DFT results

Zr replacing Hf (next to 9 Au and 1 Pd) in tetragonal Hf2PdAu3 (P4mm, tetragonal) (1 of 8 replaced) was studied in DFT (PBEsol), where its substitutional energy equals -0.01 eV.
Within r2SCAN meta-GGA, In replacing Ir in cubic IrNi7 (Fm-3m, cubic) (1 of 4 replaced) is found to have a substitutional energy of 0.15 eV.
Within DFT (PBEsol), P substituting for N (site 1 of 6) in YSc3In2N6 (P3m1) (1 in 24) is found to have a substitutional energy of 2.54 eV.
Within MACE-MPA-0 (machine-learned potential), Tl replacing In in hexagonal yttrium indate (YInO3) (P63cm, hexagonal) (1 of 6 replaced) is found to have a substitutional energy of 2.34 eV.
Li replacing Pd in cubic palladium diselenide (PdSe2) (Pa-3, cubic) (1 of 8 replaced) was studied in DFT (PBEsol), where its substitutional energy equals -1.06 eV.
Within DFT (PBEsol), Hg replacing Mg in tetragonal MgLa2Cu4Si3 (P-4m2, tetragonal) (1 of 4 replaced) is found to have a substitutional energy of 0.14 eV.
Within PET-OMat-S (machine-learned potential), Li substituting for Ni in L12 PtNi3 (Pm-3m) (1 in 24) is found to have a substitutional energy of -0.50 eV.
Within SCAN+rVV10, Br substituting for S (8-fold site) in Rb6HgS4 (P63mc) (1 in 16) (remark: doubtful: it includes the strain energy of another functional's geometry) is found to have a substitutional energy of -0.22 eV.
Nb replacing Sc in cubic ScZrRuIr (F-43m, cubic) (1 of 8 replaced) was studied in DFT (PBEsol), where its substitutional energy equals 1.55 eV.
Hf replacing Ti in cubic TiRhCuSn (F-43m, cubic) (1 of 8 replaced) was studied in WC (remark: doubtful: it includes the strain energy of another functional's geometry), where its substitutional energy equals -0.18 eV.
Within BEEF-vdW, H replacing O (4-fold site) in fergusonite yttrium orthoniobate (C2/c, monoclinic) (1 of 16 replaced) is found to have a substitutional energy of 5.42 eV.
Si replacing N in tetragonal In4NAs3 (P-4m2, tetragonal) (1 of 4 replaced) was studied in r2SCAN meta-GGA, where its substitutional energy equals 0.07 eV.
Within DFT-LDA, Al replacing Hg in monoclinic HgSbTeI (Cm, monoclinic) (1 of 6 replaced) (remark: doubtful: it relaxed to a cell whose proportions differ from the given one's by over 8%) is found to have a substitutional energy of 0.11 eV.
Within HSE06 hybrid DFT, Mn replacing Ga in Ti2GaC MAX phase (1 of 8 replaced) is found to have a substitutional energy of 1.61 eV.
Cr replacing Mn (site 1 of 5) in tetragonal Mn14FeCo (P4/mmm, tetragonal) (1 of 28 replaced) was studied in DFT (PBEsol) (remark: doubtful), where its substitutional energy equals 0.43 eV.
P replacing S (site 3 of 6) in monoclinic Hg2Zn2S3Te (Pm, monoclinic) (1 of 12 replaced) was studied in BEEF-vdW (remark: doubtful), where its substitutional energy equals 1.04 eV.
Within r2SCAN meta-GGA, W replacing Co in L12 VCo3 (1 of 24 replaced) is found to have a substitutional energy of 0.96 eV.
Within OFR2, Ta substituting for Lu in Lu2Si2O7 (C2/m) (1 in 6) (remark: doubtful: it includes the strain energy of another functional's geometry) is found to have a substitutional energy of 5.60 eV.
Ga replacing Si (site 3 of 3) in orthorhombic Si4GeSn3 (Pmm2, orthorhombic) (1 of 16 replaced) was studied in DFT (PBEsol), where its substitutional energy equals -0.06 eV.
Within DFT (PBEsol), Sn replacing Sb (site 2 of 3) in monoclinic Al6AsSb5 (C2, monoclinic) (1 of 20 replaced) (remark: doubtful) is found to have a substitutional energy of 1.07 eV.
Ge replacing Pb (site 3 of 3) in monoclinic Pb3Sn2S4Se (C2, monoclinic) (1 of 15 replaced) was studied in N12 (remark: doubtful: it includes the strain energy of another functional's geometry), where its substitutional energy equals 0.49 eV.
As replacing Se (site 2 of 5) in trigonal TaSn4Se10 (P-3m1, trigonal) (1 of 30 replaced) was studied in PET-MAD-S 1.6 (machine-learned potential) (remark: doubtful: it includes the strain energy of another functional's geometry), where its substitutional energy equals 1.85 eV.
Al replacing Pt (next to 6 S) in a sheet of Pt3SeS5 (1 of 9 replaced) was studied in HSE06 hybrid DFT (remark: doubtful: it includes the strain energy of another functional's geometry), where its substitutional energy equals -0.47 eV.
Within DFT (PBEsol), Lu replacing Sc in tetragonal ScNi2Al2 (P4/nmm, tetragonal) (1 of 8 replaced) is found to have a substitutional energy of -0.15 eV.
Within OFR2, In substituting for Al (site 1 of 6) in RhCu3Al6 (P3m1) (1 in 18) (remark: doubtful: it includes the strain energy of another functional's geometry) is found to have a substitutional energy of 0.58 eV.
Within AM05, Hf replacing Y in tetragonal Y2BiO2 (I4/mmm, tetragonal) (1 of 10 replaced) (remark: doubtful: it includes the strain energy of another functional's geometry) is found to have a substitutional energy of 0.97 eV.
Ni replacing Fe in tetragonal FeCo4Ga3 (P4/mmm, tetragonal) (1 of 4 replaced) was studied in r2SCAN meta-GGA, where its substitutional energy equals 0.85 eV.
Within SevenNet-l3i5 (machine-learned potential), Ta substituting for Mo in W3MoSe4Te4 (P-6m2) (1 in 4) (remark: doubtful: it includes the strain energy of another functional's geometry) is found to have a substitutional energy of -0.57 eV.
Ca replacing La in tetragonal MgLa2Si2 (P4/mbm, tetragonal) (1 of 12 replaced) was studied in DFT-LDA (remark: doubtful: it includes the strain energy of another functional's geometry), where its substitutional energy equals 0.51 eV.
Be replacing Fe in rhombohedral LiLa2FeO6 (R-3, rhombohedral) (1 of 4 replaced) was studied in r2SCAN meta-GGA (remark: not the ground state; doubtful), where its substitutional energy equals 3.06 eV.
Within SevenNet-0 (machine-learned potential), P substituting for As (site 2 of 5) in BeAs2 (C2/c) (1 in 16) is found to have a substitutional energy of -0.22 eV.
Within r2SCAN meta-GGA, Fe substituting for Mn in Na2MnGeO4 (Pc) (1 in 4) is found to have a substitutional energy of 1.52 eV.